Q: What does r²SCAN on r²SCAN+rVV10 geometries give for an O atom (in C2H4O; bonded to C, and to Si of the surface; accepting an H bond from O) of reacted MeCHO (inserted into a surface Si-O bond) on SiO2 (amorphous, 4.1 surface OH per nm²) (adsorption density 0.69 nm⁻²) (remark: one small patch, and a learned potential made the glass; the surface is metastable, as it has a lower form; other products may be lower)?
A: The net Bader charge of the oxygen atom in the ground state is -1.38 e, the Bader charge of O with the core hole (hole charge included) is -0.79 e and the ΔN_Bader of the adsorbate (core-hole state minus ground state, overestimates charge transfer) is 0.27.

Q: What does r²SCAN on r²SCAN+rVV10 geometries give for an O atom (in C6H18HfN3O3; bonded to C, O and Hf) of the adsorbed product of the step O-Hf(NMe2)3* + O3 → O-Hf(NMe2)2(NMeCH2-OOOH)* (earlier: Hf(NMe2)4 binds at O-H and loses NMe2 as HNMe2) on surface-hydroxylated m-HfO2(-111) (2.3 OH_t and 2.3 OH_br per nm²) (adsorption density 0.76 nm⁻²) (remark: the product may have lower forms; less sure, as electrons probably drifted into a level that the hole pulls down)?
A: The Bader charge of O with the core hole (hole charge included) is -0.45 e and the ΔN_Bader of the adsorbate (core-hole state minus ground state, overestimates charge transfer) is 0.19.